Simulation summary

[PBEsol] ordered Ga0.5Al0.5N (space group R-3m), lattice parameters set to ScAlN2 values: lowest optical-branch frequency at the BZ center (negative for an imaginary mode) = 104.2 cm⁻¹